Simulation summary

[HISS] an O vacancy in amorphous In-Zn oxide (In:Zn = 1:2), mean over sites (remark: a learned potential made the glass; not checked against measurements; only 12 of 28 sites gave a value; in r2SCAN it would probably ionise first at most sites; a larger cell would probably lower r2SCAN's barrier at most sites): lowest single-hop barrier (charge 0, the vacancy moves) = 1.98 eV
[DD-PBE0] interstitial H in amorphous In-Ga oxide (In:Ga = 3:1), mean over sites (remark: a learned potential made the glass; not checked against measurements): lowest single-hop barrier (charge +1, the proton moves to another O) = 0.57 eV
[HSE06] H_i defect in amorphous In-Zn oxide, cation ratio In:Zn = 1:1, site with 2 In neighbours, averaged over 5 sites (remark: a learned potential made the glass; not checked against measurements; in r2SCAN it would probably ionise first at some sites; a larger cell would probably lower r2SCAN's barrier at some sites): lowest single-hop barrier (charge -1, H moves among the metals) = 0.73 eV
[DD-PBE0] an O vacancy in amorphous In-Ga oxide (In:Ga = 1:2), mean over sites (remark: a learned potential made the glass; not checked against measurements): lowest single-hop barrier (charge +2, the vacancy moves) = 0.74 eV